Computed values

Crystal, Symmetry, Case, Functional, Remark, Result
amorphous-phase HfF₄, -, "reaction Hf* + 4 F* + 2 HI(g) → Hf vacancy + HfF2I2(g) + 2 HF(g) at a top Hf atom (originally bonded to 6 F), surface unit cell of 1.39 nm²", rev-vdW-DF2//r2SCAN+rVV10, r2SCAN+rVV10 missed its lab check on which materials etch; one site of one small amorphous model, overall reaction energy per removed atom 2.95 eV
F(ads) on Ir(111) with an existing CO coverage of 3.9 nm⁻², -, 1.03 nm² surface supercell, optB88-vdW//rev-vdW-DF2, the same calculation in rev-vdW-DF2 missed its lab check on clean surfaces, "adsorption energy, with more negative values meaning stronger binding -3.62 eV; ΔE_ads relative to the clean surface (positive = weaker adsorption) -0.01 eV"
atomic F adsorbed on Si/Ti-terminated C54-TiSi2(131) (axes a < b < c), -, -, rev-vdW-DF2, this method missed its lab check on binding energies, harmonic Gibbs free energy of adsorption at 10 Pa and 200 °C -4.89 eV; harmonic Gibbs free energy of adsorption at 10 Pa and 300 °C -4.69 eV; harmonic Gibbs free energy of adsorption at 10 Pa and 400 °C -4.48 eV
N on O's site in amorphous In-Zn oxide (In:Zn = 1:5), -, "at an O site originally bonded to Zn at 1.95 Å, Zn at 1.96 Å, Zn at 1.96 Å, Zn at 2.01 Å, Fermi level at the conduction band minimum, against ½N2 and ½O2", DFT-HSE06, "a learned potential made the glass; not checked against measurements, and a related check on crystals missed; a single hole may be bound too weakly; one site in one model", E_f (q = 0) 4.86 eV
the gas-phase reaction PH2(tBu) + NH3 → PH(tBu)(NH2) + H2, -, -, r2SCAN-D4//PBE0-D3(BJ), not checked against measurements, ΔH(298 K) of reaction 19.6 kJ mol⁻¹
SiBr₂Cl(ads) → SiBrCl(ads) + Br(ads) on Si-terminated tetragonal MoSi₂(112), -, -, optB88-vdW//rev-vdW-DF2, the same calculation in rev-vdW-DF2 missed its lab check, reaction barrier measured from the adsorbed reactant 0.23 eV
gaseous IrF3(NH2), -, name: amidotrifluoroiridium, ωB97M-V//ωB97X-D3(BJ), not checked against measurements, electron affinity (vertical) 3.12 eV; adiabatic electron affinity (AEA) 3.46 eV; VDE of the anion 3.73 eV
BHCl⁻(g) → BCl⁻(g) + H(g), -, -, ωB97M-V//ωB97X-D3(BJ), not checked against measurements, dissociation energy (T = 0 K) 3.46 eV
an As dangling bond (backed by two Ga) near the interface of Al2O3 on As-terminated GaAs(001), -, "0.7 Å into the GaAs from interface 1, the upper As-terminated (001) face of GaAs against Al2O3, total charge 0, reaction: As• + H2 → As-H + H", RPBE, "one path at one site in one model; a route with other bond changes is lower; the released atom ends up bonded, not free; not checked against measurements", energy of the transition state with respect to the neutral dangling bond plus free H₂ 1.04 eV
reaction H2* → 2 H* on Al-terminated θ-CuAl2(001) precovered with 9.6 Cl per nm², -, 1.46 nm² surface supercell, harmonic transition-state theory on r2SCAN+rVV10//rev-vdW-DF2, the same calculation in rev-vdW-DF2 missed its lab check on clean surfaces' barriers; the surface itself rearranges; the layer has a lower arrangement that the search missed; the saddle has no imaginary mode on a rigid slab; may include a further rebuilding of the surface; DFT didn't follow the whole path, "log10(kf/s⁻¹) at 200 °C -0.1; log10(kf/s⁻¹) at 300 °C 1.7; log10(kf/s⁻¹) at 400 °C 2.9; log10(k_rev/s⁻¹) at 300 °C, per site at unit coverages 1.1"
InGaZnO₄ (amorphous), -, "O atom (neighbours Zn at 1.95 Å (which has 4 O), Zn at 1.99 Å (5 O), Zn at 2.07 Å (4 O), In at 2.08 Å (5 O)), defect-free quenched configuration #5, spectral broadening 1 eV, measured ZnO peak used as the energy calibration standard", LAK with a full core hole on r2SCAN geometries, not checked against measurements; a learned potential made the glass, "O K-edge XANES peak height (absolute cross section, peak 1 of 3) 0.98 Mb; cross section at the 2nd of 3 maxima in the O K-edge NEXAFS 0.85 Mb; absolute height of the 3rd of 3 oxygen K-edge absorption peaks 0.51 Mb"
clean (110) facet of W, -, "reaction [C4H7O]* + Mo(PhEt)2 → [C4H7O]Mo(PhEt)* + PhEt (Mo(PhEt)2 = bis(ethylbenzene)molybdenum) at a full inhibitor layer of butanal (bound by butanal → C4H7O* + ½ H2; 4.0 per nm²), less one molecule per cell,, 1.48 nm² surface unit cell", rev-vdW-DF2//r2SCAN+rVV10, "not checked against measurements; from a constrained structure, not a true saddle; the true top may be higher", transition-state energy relative to the separated reactants 0.95 eV; reaction barrier from the adsorbed state 1.82 eV
reactant complex of the gas-phase ligand exchange Pt(MeCp)(CH3)3 + AlH3 → PtH(MeCp)(CH3)2 + AlH2(CH3), -, total electron spin 0, ωB97X-D3(BJ), -, C-Al Mayer bond index for the longer of the additional bonds between the reactant fragments 0.12; Hirshfeld partial charge summed over the first reactant's atoms 0.18 e
reaction Mo((CH3)3CN)(NH2)* → Mo((CH3)3CNH)(NH)* on Mo/N-terminated β-Mo2N(001), -, -, harmonic transition-state theory on optB88-vdW//rev-vdW-DF2, the same calculation in rev-vdW-DF2 missed its lab check on barriers; a much lower path may exist, base-10 logarithm of the reverse reaction rate constant in s⁻¹ at 300 °C -5.1
gas-phase reaction MoFCl4 → MoCl4 + F, -, -, a collision-limit estimate on ωB97M-V//PBE0-D3(BJ), not checked against measurements, upper limit of log10 k∞ (k∞ in s⁻¹) at 200 °C -17.6; upper limit of log10 k∞ (k∞ in s⁻¹) at 300 °C -11.7; upper limit of log10 k∞ (k∞ in s⁻¹) at 400 °C -7.5
wurtzite ZnO, P63mc, "N on O's site next to N on O's site, in its lowest form at each charge", DD-r2SCAN, not checked against measurements, "charge-state +2 relaxation volume, Fermi level pinned to the valence band edge 12.8 Å3; relaxation volume ΔV_rel of the +2 charge state, Fermi energy at the conduction band edge 17.7 Å3; dE_f/dε_∥ ((001) biaxial strain, tension positive, charge state +2, EF = E_VBM) -151 meV/%; lowest slope of formation energy vs. tensile strain among defect orientations, uniaxial stress along [100], charge +2, Fermi level at the valence band maximum -43 meV/%; strain coefficient of the formation energy (tension positive) for uniaxial loading along [100] with free lateral relaxation, most positive over orientations, charge +2, Fermi level at EV -40 meV/%"